DFT results

optB86b-vdW run on antiparallel bilayer of H-WTe2 on GaS in AbbA AcA stacking, sites lettered from the bottom, anions in capitals, strained to a common lattice (remark: not checked against measurements; sensitive to the choice of valence shells) finished: relative energy ΔE referenced to AbbA BaB stacking = 72.63 meV per unit cell, interlayer distance between facing atomic planes = 3.932 Å